First-principles data

r²SCAN+rVV10 run on Hf5FeTe2 in I4/mcm, no spin finished: energy of formation = -0.39 eV/atom
vdW-DF-cx run on Ru4SbTe7 in Pm finished: energy of formation = -0.28 eV/atom
r²SCAN+rVV10 run on Fr4SnTe2Se in Cm finished: energy of formation = -1.03 eV/atom
r2SCAN meta-GGA run on LiNiN in Pmc21 finished: energy of formation = -0.11 eV/atom
r2SCAN meta-GGA run on Na2TiO2 in P-3m1 finished: energy of formation = -2.07 eV/atom
r²SCAN0 run on KBePO4 in Pna21 finished: energy of formation = -2.76 eV/atom
r2SCAN meta-GGA run on DyCoO3 in Pnma finished: energy of formation = -2.64 eV/atom
r²SCAN+U run on Li2NiFe2O5 in C2/c finished: energy of formation = -1.80 eV/atom
r²SCAN+rVV10 run on TiMn5Cu3Sn in Cm finished: energy of formation = -0.04 eV/atom
r2SCAN meta-GGA run on LiBi3O4Cl2 in Amm2 finished: energy of formation = -1.54 eV/atom
r2SCAN meta-GGA run on FeSb2 in Pnnm finished: energy of formation = 0.07 eV/atom; vs measured: formation enthalpy -15.1 kJ/mol (298 K)
r2SCAN meta-GGA run on RbNiO2 in Cmcm finished: energy of formation = -1.32 eV/atom
r2SCAN meta-GGA run on TaTcP in Pnma finished: energy of formation = -0.73 eV/atom
DFT (PBE) run on EuMoN3 in Pm-3m finished: energy of formation = -0.55 eV/atom
r²SCAN+U run on SrFe2O4 in Cm finished: energy of formation = -2.03 eV/atom
r2SCAN meta-GGA run on Cu3Au-type LiAu3 finished: energy of formation = -0.37 eV/atom